First-principles data

According to r²SCAN+rVV10, polar orthorhombic Hf0.5Zr0.5O2 (space group Pca2₁) (ε = +2% (biaxial), (011) film, Hf16Zr16O64 SQS supercell, uniform P reversal, spacer and polar layers trading places) has a volume per cation site (at the transition state) of 34.41 Å³ and a calculated band gap (at the transition state) of 4.88 eV.